Simulation summary

Crystal  Space group  Case  Method  Remark  Energy of formation [eV]
Mg$_6$CoSn$_2$  P$\bar{6}$2m  neutral interstitial tin, 27-atom cell, chemical potentials of the pure elements  HSE06  doubtful: it includes the strain energy of another functional's geometry  0.22